| compound | space group | system | theory | remark | result |
|---|---|---|---|---|---|
| Zr2SiN4 | Pm | - | LDA | - | atomic volume 14.2 Å³/atom |
| YScAlN3 | Cm | +3% uniaxial strain along [010], other dimensions held | MS2 | - | theoretical band gap 0.71 eV |
| TiNbSr2O6 | P4/mmm | [110], [001] shear strain component = +2.25% | LDA | - | mean nearest-neighbor separation 2.102 Å; shortest O–neighbor distance in the first coordination shell 1.946 Å; distance from O to its farthest first-shell neighbor 1.979 Å |
| Fe4Mn | I4/mmm | -1% (001) biaxial strain | WC | doubtful | magnetic moment 1.38 μB/atom |
| InTlAsI | Fmmm | - | PBE | - | theoretical band gap 0.00 eV |
| SnC | P63mc | [1-100], [11-20] shear strain component = +4.5% | PET-OMat-S (machine-learned potential) | - | strain energy per atom 9.212 meV/atom; τ 3.978 GPa |
| Sn5CdS6 | Pm | - | r2SCAN+rVV10 | - | me* 0.37 m_0 |
| antiperovskite Sr3NSb | - | - | PBE | without LO-TO splitting | ω_max(Γ) 234 cm^-1 |